We ran DFT-PBE on Na₂CrFeF₆ (space group C2/m) (-1% equibiaxial strain in (001)) and found that its density of states within about 0.2 eV of the Fermi level is 0.458 states/eV per atom, its spin polarisation near the Fermi level is -19.09 %, its largest spin moment on one atom is 3.272 μB, its energy relative to the unstrained cell is 0.787 meV/atom and its mean in-plane stress, positive in tension is -1.008 GPa. We ran DFT-PBEsol on FeCoNi (space group I4mm) and found that its density of states within about 0.2 eV of the Fermi level is 1.146 states/eV per atom, its mean Fermi velocity is 2.606 10⁵ m/s, its spin polarisation near the Fermi level is -65.30 %, its largest spin moment on one atom is 2.458 μB, its Drude plasma energy (mean over directions) is 6.017 eV and its Drude plasma energy (in the basal plane) is 6.167 eV. When PbGe₂C (space group P3m1) (-2% equibiaxial strain in (0001)) is calculated with optB88-vdW, the density of states within about 0.2 eV of the Fermi level is 0.440 states/eV per atom and the mean Fermi velocity is 5.680 10⁵ m/s. We ran DFT-PBEsol on Sn₂Si₃Ge₅ (space group Cm) (remark: doubtful) and found that its density of states within about 0.2 eV of the Fermi level is 0.024 states/eV per atom. When Fe2Co3Ni3 (space group P4mm) is calculated with LAK, the density of states within about 0.2 eV of the Fermi level is 0.531 states/eV per atom, the spin polarisation near the Fermi level is -56.10 % and the largest spin moment on one atom is 3.057 μB. We ran DFT-PBEsol on CaMnZn (space group P4/nmm) and found that its density of states within about 0.2 eV of the Fermi level is 0.764 states/eV per atom, its spin polarisation near the Fermi level is -46.84 % and its largest spin moment on one atom is 3.077 μB. We ran DFT (LDA) on PtNiGeSi (space group Pm) (pressurized to 7.5 GPa) and found that its density of states within about 0.2 eV of the Fermi level is 0.246 states/eV per atom. When Zr₂NbC₃ (space group Immm) is calculated with DFT-PBE, the density of states within about 0.2 eV of the Fermi level is 0.277 states/eV per atom.